Simulation summary

Au$_2$Ag$_2$Sn in C2/c
functional: optB86b-vdW
remark: doubtful: it includes the strain energy of another functional's geometry
E$_f$: -0.09 eV/atom

CsK5P2 in P3m1, no. 156, using the RbK5P2 cell parameters
functional: HSE06
calculated smallest direct gap: 0.960 eV
m$_h$* (harmonic average over directions): 1.954 m0

In4AlP4Sb in R3m
functional: MACE-MPA-0 (machine-learned potential)
E$_f$: -0.22 eV/atom

ScFe2AlO6 in P4/mmm
functional: r2SCAN
net magnetic moment μ: 0.62 μB/atom